clean (100) surface of TiN, reaction [C6H5N]H* + MoCp2H2 → [C6H5N]MoH(C5H5)2* + H2 (MoCp2H2 = bis(cyclopentadienyl)dihydridomolybdenum) at a full inhibitor layer of aniline (bound by aniline → C6H6N* + ½ H2; 4.5 per nm²), less one molecule per cell,, 1.78 nm² cell / r²SCAN+rVV10 (remark: a spectator ligand has slipped on or left its metal; an unconfirmed saddle) / reacting H-H distance at the transition state: 0.93 Å / reacting Mo-N distance at the transition state: 2.26 Å / reacting N-H distance at the transition state: 1.48 Å / reacting Mo-H distance at the transition state: 1.83 Å